Q: What does r2SCAN+rVV10 give for rhombohedral CuCdCl$_3$ (R$\bar{3}$c)?
A: The formation energy is -1.1 eV/atom.